Computed values

PBEsol gives the (101) HfWO4 surface (P4/mmm, #123) (5.7 Å film) a vacuum work function of 3.79 eV.

r2SCAN gives the (10-10) Li2RhPtGa4 surface (R-3m, #166) (3.8 Å film) a vacuum work function of 3.83 eV.

PBE predicts that the (010) VCo2NiSi2 surface (P2_1/m, #11) (3.5 Å film) has a vacuum work function of 4.36 eV.

optB88-vdW predicts that a two-dimensional structure of ZrSnSe4 (P2/m, #10) (2 layers) has a vacuum work function of 6.08 eV.